At the r2SCAN meta-GGA level, a Zn atom (bonded to 4 O at 1.92 to 2.00 Å) in amorphous GaZnO_x (Ga/Zn = 1/2) (quenched structure 7, no defects) (remark: such values missed their lab check; a learned potential made the glass) shows a QCC C_Q for Zn-67 of 27.1 MHz and an EFG asymmetry parameter η of 0.33.
According to HSE06 on r²SCAN geometries, a Zn atom (bonded to 4 O at 1.91 to 2.16 Å) in amorphous phase of In-Ga-Zn-O with 2:1:3 cation stoichiometry (quenched structure 5, no defects) (remark: such values missed their lab check; a learned potential made the glass) has a QCC C_Q for Zn-67 of 33.7 MHz.